Calculated properties

According to HSE, orthorhombic calcium metagermanate perovskite has a heat of formation of -2.3 eV per atom. Experimentally, CaGeO3 (triclinic, P-1) has a formation enthalpy of -1285.3 kJ/mol (298 K).